First-principles data

The O$_{F}$–O$_{F}$ complex in calcium fluoride (CaF$_{2}$) (Fm$\bar{3}$m) (charge +1, D2h symmetry, local vibrational mode: the highest of 2, mainly a stretch of O-O) was studied in RPBE at r²SCAN's lattice, where its harmonic frequency equals 1141 cm⁻¹.

Within r²SCAN-D4//ωB97X-D3(BJ), the gas-phase ligand exchange PtH(MeCp)(CH3)2 + BH3 → PtH2(MeCp)(CH3) + BH2CH3 (remark: not checked against measurements) is found to have a ΔH$_{rxn}$ at 298 K of -79.4 kJ mol⁻¹.

The reaction ZnEt* → Zn* + Et* (further dissociation; following ZnEt2 → ZnEt* + Et*; the grafted Zn is bonded to one Ge of the surface) on bare p(2×2) reconstruction of Ge(100), dimers buckled (cell cross-section 1.28 nm² parallel to the surface) was studied in r²SCAN+rVV10, where its ZPVE correction to the activation barrier equals -0.02 eV and its change in zero-point energy on reaction equals 0.02 eV.

Within LAK on r²SCAN geometries, an O atom (bonded to 1 In and 2 Zn; 2.96 Å from the defect) at an O vacancy (charge +2; the missing O was bonded to 4 In; nearest metals In at 2.6 Å, In at 2.7 Å, In at 2.7 Å, In at 2.8 Å and Zn at 3.4 Å) in a-InZnO (In:Zn = 1:1) (remark: such values missed their lab check; a learned potential made the glass; includes a lasting rearrangement of the glass; the sign means little, as η is near 1) is found to have a C_Q(¹⁷O) of -3.13 MHz.

An In atom (with a share of the trapped electrons; neighbours O at 2.11, 2.12 and 2.15 Å; nearest metal In at 2.75 Å; 1.8 Å from the defect) at an O vacancy (charge 0; the missing O was bonded to 4 In; nearest metals In at 1.8 Å, In at 2.1 Å, In at 2.3 Å, In at 2.7 Å and Ga at 3.7 Å) in amorphous In-Ga oxide (In:Ga = 2:1) was studied in DFT (r2SCAN) (remark: a learned potential made the glass), where its defect-induced increase in the s-electron population of the atom's sphere equals 0.11.

H$_{3}$PO$_{4}$ attack on a Hf(OH)$_{3}$-OHf(OH)$_{3}$ cluster representing HfO$_{2}$ with Hf–O bond rupture in aqueous medium (pathway with the entering group first bound to the metal, at 1 M etchant with 4 more explicit waters) was studied in PBE0-D3(BJ)/SMD//B3LYP-D4 (remark: this method missed its lab check; includes the metal's uptake of water; the metal may hold too few waters; forms with a further bridge, which can be much lower, were left out), where its relative Gibbs energy of the pre-reactive complex (25 °C, separated reactants as zero) equals -126.2 kJ mol⁻¹, its activation free energy from the separated reactants to the first transition state (Hf–O bond formation) at 25 °C equals -80.6 kJ mol⁻¹, its ΔG(INT1) at 25 °C relative to separated reactants (scissile bond intact, incoming non-water ligand coordinated to the metal) equals -139.5 kJ mol⁻¹, its G$_{rel}$ of intermediate 2 after coordination of a new non-water ligand to the metal and before bond cleavage (25 °C, reference: separated reactants) equals -96.6 kJ mol⁻¹, its ΔG‡ for Hf-O bond cleavage via TS3 measured from the separated reactants at 25 °C equals -92.2 kJ mol⁻¹ and its product-complex free energy at 25 °C, referenced to the free reactants equals -119.7 kJ mol⁻¹.

Within r²SCAN with semicore states, an O atom (bonded to 4 In at 2.10 to 2.33 Å) in amorphous In-Ga oxide (In:Ga = 3:1) (defect-free, quenched sample 6) (remark: such values missed their lab check; a learned potential made the glass) is found to have a C_Q(¹⁷O) of 1.53 MHz.

An H atom (neighbours Zn at 1.62 Å (which has 3 O), In at 2.07 Å (6 O); nearest O at 2.42 and 2.54 Å) at an O vacancy holding two H (charge 0; as two H on metals; the missing O was bonded to 1 In and 2 Zn; nearest metals Zn at 2.0 Å, In at 2.0 Å, Zn at 2.3 Å, In at 3.2 Å and Ga at 3.5 Å) in amorphous mixed oxide of indium, gallium and zinc in the atomic proportions 3:1:2 was studied in DFT (r2SCAN) (remark: such values missed their lab check, which had only other elements; a learned potential made the glass), where its ²H quadrupole coupling constant C_Q equals 0.054 MHz and its asymmetry parameter of the nuclear quadrupole interaction equals 0.46.

Within r²SCAN+rVV10, a free-standing (001) film of 6 cation layers cut from α-PbO2-type (Pbcn) GeO2 (indexed on a 4.3 × 5.3 × 4.8 Å cell, 2×1 cell, with 2 H2O taken up on each face per 46 Å² cell) (remark: not checked against measurements) is found to have an energy relative to bulk rutile (P42/mnm) and isolated H$_{2}$O at 0 K of 244.0 meV per cation and a ΔE$_{bulk}$ of the parent crystal vs. rutile (P42/mnm) of 99.7 meV per cation.

Within B3LYP-D4/C-PCM with 12 explicit outer waters, [WO(C$_{4}$H$_{4}$O$_{6}$)(OH)(H$_{2}$O)] dissolved in water (square pyramidal, doublet, ligand bound by 1 alcohol O and 1 carboxyl O, protonated at alcohol O and carboxyl O; ligand, in any protonation state: L-tartrate) is found to have a H-bond count with outer waters (solute as acceptor) of 5.

Within DFT (r2SCAN), an O atom (bonded to 1 In and 2 Ga; 3.97 Å from the defect) at interstitial H (charge +1; as a hydroxyl; nearest metals Ga at 2.4 Å, Ga at 2.5 Å, Ga at 2.6 Å, In at 2.8 Å and Ga at 2.8 Å) in a-InGaO (In:Ga = 1:5) (remark: such values missed their lab check; a learned potential made the glass; the sign means little, as η is near 1) is found to have a C_Q(¹⁷O) of 4.39 MHz and an asymmetry parameter of the nuclear quadrupole interaction of 0.95.

Within r²SCAN+rVV10, initially unpassivated gold (100) surface with fluorine adsorbed to an areal density of 17.8 atoms/nm² (simulation cell with a 1.34 nm² cross-section parallel to the surface) (remark: a rebuilt layer, which a real surface needn't reach) is found to have a mean Bader charge of added F bonded to 1 Au of -0.54 e and a r(F-Au), average bond length for added F atoms bonded to 1 Au of 1.918 Å.

Within PBEsol on r²SCAN+rVV10 geometries, a shorted capacitor of tetragonal (P4mm) BaTiO3 (001) between Al(001) electrodes (16 cation planes thick, ending in TiO2 below and BaO above, fcc Al strained to fit the film, started as one domain, polarized away from the top interface) (remark: not checked against measurements; an electrode reconstructed; carriers spilled into the film in r2SCAN+rVV10, so barriers and fields reflect a pinned band edge, not the interface) is found to have a normal component of the electric field within the film (negative if directed against the polarisation) of 1.0 MV/cm.

A Zn atom (bonded to 4 O at 1.89 to 2.12 Å) in a-InZnO (In:Zn = 2:1) (non-defective cell, melt-quench realization 6) was studied in r²SCAN with semicore states (remark: such values missed their lab check; a learned potential made the glass), where its ⁶⁷Zn quadrupole coupling constant (C_Q) equals -31.6 MHz.

The B$_{Al}$–S$_{N}$ complex in wurtzite aluminum nitride (P6$_{3}$mc) (minimum-energy configuration at every charge state) was studied in DD-r²SCAN (remark: not checked against measurements), where its (−/+) thermodynamic transition level above the valence band edge equals 5.71 eV, its dε(+1/-1)/dP, referenced to the VBM equals 15 meV/GPa and its pressure coefficient of E$_{C}$ − ε(+1/-1) equals 28 meV/GPa.

polar orthorhombic HfO$_{2}$ with Ce substituting for 12.5% of the cations ((111) film with ε$_{xx}$ = ε$_{yy}$ = +2% in the film plane, one Hf$_{28}$Ce$_{4}$O$_{64}$ SQS supercell, all polar units switched together via the tetragonal phase) was studied in r²SCAN+rVV10, where its mean anion–cation relative displacement equals 0.496 Å and its effective charge of an anion over its travel equals -1.92 e.

AlN in the sodium chloride structure with Ti occupying 2.08% of the cation positions and C occupying 2.08% of the anion positions (zero external stress, random alloy modelled by one Al$_{47}$TiCN$_{47}$ SQS) was studied in DFT (r2SCAN) (remark: not checked against measurements), where its lattice parameter a equals 4.049 Å.

tantalum cluster (n = 2) on a bare RuAl(110) substrate (most favorable lying-down configuration) was studied in DFT-PBEsol, where its shortest Ta-Ta distance in the cluster equals 3.21 Å, its distance to the nearest surface Ru atom equals 2.27 Å, its Bader charge transfer from the cluster to the support (positive when the cluster loses electrons) equals 0.49 e, its sum of the Hirshfeld spin moments of the cluster atoms equals 0.0 Bohr magnetons and its metal–support adhesion energy of the whole cluster, with the free cluster held in its adsorbed shape (positive if bound) equals 13.61 eV.

Within rev-vdW-DF2, the reaction HCl* → Cl* + H* on Si-terminated NbSi2(10-12) precovered with 5.2 Cl per nm² (1.53 nm² cell) (remark: this method missed its lab check on clean surfaces' barriers; the clean surface's value is doubtful) is found to have a coverage-induced shift of the transition-state energy from its clean-surface value, both relative to the gas phase of 0.15 eV.

A primary Hf recoil in hafnia (HfO$_{2}$) (m-phase baddeleyite, axes a < b < c, monoclinic angle 99°, bound to 7 O, 192-atom cell, 0 K, struck atom sent about 3° off [$\bar{1}$00], 46° away from pointing at a bonded neighbour, with an impact parameter of 0.9 Å relative to the O atom 3.4 Å in front) was studied in r²SCAN molecular dynamics (remark: this method missed its lab check in oxides; from the kinematics of one head-on collision with a free atom), where its threshold Xe ion energy for any lasting displacement damage equals 45.9 eV and its minimum incident electron energy to transfer the threshold displacement energy (any surviving defect) equals 1490 keV.

tetragonal (P42/nmc) Hf0.5Zr0.5O2 with Sc on 9.38% of the cation sites and P on 9.38% of the cation sites (stress-free, one quasi-random Hf13Zr13Sc3P3O64 cell) was studied in DFT (LDA) (remark: the same calculation in r2SCAN+rVV10 missed its lab check; the tetragonal cell is distorted, and is tetragonal only on average; the cell is held, and may deform if free), where its average clamped static dielectric constant equals 32.7, its ε$_{min}$^S (static, smallest principal value) equals 22.0, its intermediate principal static κ at fixed strain equals 29.3 and its largest principal low-frequency dielectric constant, clamped (fixed strain) equals 46.7.

Within hybrid DFT (HSE06), the Na$_{Ga}$ defect in luzonite Ga$_{3}$AlAs$_{4}$ (ordered phase of the alloy) is found to have a zero-phonon line (ZPL) for electron capture at q = -1 of 1.02 eV, a reorganization energy for electron capture by the q = -1 defect of 0.22 eV, an average phonon energy for electron capture in charge state -1 of 23 meV, a lower bound on the Huang–Rhys factor S for electron capture in charge state -1 of 9.9, a classical CC-diagram barrier to nonradiative electron trapping by a defect of charge -1 of 0.70 eV and an emission peak energy for radiative electron capture in charge state -1 of 0.79 eV.

Mg on Si's site next to Ti on Si's site in 4H-SiC (P63mc) (in its lowest form at each charge) was studied in hybrid DFT (HSE06) (remark: the spin is unsure; not checked against measurements), where its algebraically smallest eigenvalue of P$_{ij}$, the elastic dipole tensor, in the 0 charge state (positive if the crystal expands) equals 15.8 eV, its middle principal value of the elastic dipole tensor P$_{ij}$ at q = 0 (positive = expands the crystal) equals 18.7 eV and its P$_{1}$ in the 0 charge state (elastic dipole principal values ordered P$_{1}$ ≥ P$_{2}$ ≥ P$_{3}$, positive for dilatation of the crystal) equals 21.3 eV.

Within rev-vdW-DF2, Sc(N(CH3)2)3 adsorbed on Al/Sc-terminated Al3Sc(111) precovered with 3.4 CH3CH(CH2)CH3 per nm² (2.03 nm² of surface per periodic cell) (remark: this method missed its lab check on clean surfaces) is found to have an energy of adsorption (negative = exothermic) of -0.81 eV.